r²SCAN predicts that a neutral N-on-C antisite defect (NC) in CHfN3Zr3 (space group #47) (cell size N_atoms = 32) has a mean radial shift ⟨Δr⟩ of the defect's first neighbours (negative if inward) of 0.017 angstrom and a maximum host-atom displacement of 0.018 angstrom.
r²SCAN gives P substituting for Ge (next to 3 Ge and 1 Si) in GeSi3 (space group P21/m) (25% P) a calculated occupied-unoccupied gap of 0.000 eV.
In experiments on undoped BaS (Fm-3m), the band gap is 3.78 eV. HSE06 predicts that N at the S position (NS) in NaCl-type BaS (with 25% nitrogen) has a calculated max. energy gap near EF of 1.080 eV, a calculated occupied-unoccupied gap of 0.000 eV, a net spin magnetic moment per cell of 1 μ_B and a maximum site-projected spin moment of 1.018 μ_B.
PBE gives Al at a substitutional site (AlIn) in hcp In (1 out of 36) a mean density of states in a window of roughly ±0.4 eV centred on EF of 0.486 states/eV per atom.